First-principles data

rev-vdW-DF2 predicts that the band of the Si-H stretch of SiH bonded to three Si (one mode per cell) at the reacting site after the step SnH4(g) → SnH3* + H* (at the two atoms of one dimer (bare Si and bare Si)) on bare Si(001)-2×1 (2.4 nm² surface cell) (remark: the product may have lower forms) has a mean bond distance of the stretching bonds of 1.506 Å.
r2SCAN+rVV10 predicts that the band of the antisymmetric N-C stretch of CH3 bonded to N (mixed with the rock of CH3 bonded to C; rock of CH3 bonded to N; one mode per cell) at the reacting site after the step O-H* + Mo(NtBu)2(NMe2)2 → O-Mo(NtBu)2(NMe2)* + HNMe2 on α-cristobalite SiO₂(101) slab bearing 4.9 single silanols (≡Si-OH) per square nanometer of surface (1.6 nm² surface cell) (remark: the product may have lower forms) has a mean bond distance of the stretching bonds of 1.453 Å, an interatomic force constant along the bond axis, from the Cartesian Hessian of 19.7 eV/Å² and a band composition (share of the assigned motion) of 28 %.
DFT-PBEsol predicts that the band of the Si-N stretch of N bonded to two C and Si (one mode per cell) at the reacting site after the step O-H* + SiMe2(NMe2)2 → O-SiMe2(NMe2)* + HNMe2 on surface-hydroxylated α-Al₂O₃(0001) with bridge-bonded OH at an areal density of 15.3 nm⁻² (1.4 nm² surface cell) (remark: the product may have lower forms) has a mean bond distance of the stretching bonds of 1.774 Å.
DFT-PBEsol gives the band of the Ru-B stretch of B bonded to two Cl and three Ru (mixed with the skeletal bend at B bonded to two Cl and three Ru; one mode per cell) at the reacting site after the step BCl3 → BCl2* + Cl* on clean Ru(0001) surface (1.0 nm² surface cell) (remark: the product may have lower forms) a mean bond distance of the stretching bonds of 2.179 Å.
rev-vdW-DF2 gives the band of the Hf-O stretch of OH bonded to Hf (mixed with the torsion of OH bonded to Hf; one mode per cell) at the reacting site before the step OH* + EtSH → SEt* + H2O on hydroxylated (-111) face of monoclinic-phase HfO₂ with singly coordinated OH at 2.3 nm⁻² and bridging OH at 2.3 nm⁻² (1.3 nm² surface cell) a mean bond distance of the stretching bonds of 2.050 Å.
r2SCAN+rVV10 predicts that the band of the symmetric N-H stretch of NH2 bonded to Si (one mode per cell) at the reacting site before the step N-HfCl3* + NH3 → N-HfCl2(NH2)* + HCl (earlier: HfCl4 binds at N-H and loses Cl as HCl) on β-Si3N4(0001) with 6.0 NH2 and 6.0 NH per nm² (1.5 nm² cell) has a mean bond distance of the stretching bonds of 1.008 Å and an interatomic force constant along the bond axis, from the Cartesian Hessian of 43.0 eV/Å².
rev-vdW-DF2 gives the band of the antisymmetric Al-N stretch of NH bonded to three Al (mixed with the skeletal bend at NH bonded to three Al; skeletal bend at Al bonded to three N and O; 9 modes per cell) on saturated AlN(10-10) with one Al–OH bond per topmost Al and one N–H bond per topmost N (0.9 nm² surface cell) a mean bond distance of the stretching bonds of 1.894 Å.
r2SCAN+rVV10 predicts that the band of the Ge-Cl stretch of Cl bonded to Ge (4 modes per cell) on Cl-saturated Si₀.₅Ge₀.₅(100)-(2×1) with one Cl per dimerized surface atom (1.2 nm² surface cell) (remark: one random arrangement of the alloy) has a mean bond distance of the stretching bonds of 2.165 Å and an interatomic force constant along the bond axis, from the Cartesian Hessian of 12.8 eV/Å².